{"formula": "SrMgGa3", "sg": "I-4m2", "xc": "HSE12", "lowest zone-center optical phonon frequency (negative if imaginary) [cm⁻¹]": 92.23}
{"formula": "Ga3Al2P3As2", "sg": "Imm2", "case": "on the lattice of In3Al2P3As2", "xc": "DFT-PBEsol", "lowest zone-center optical phonon frequency (negative if imaginary) [cm⁻¹]": 63.68}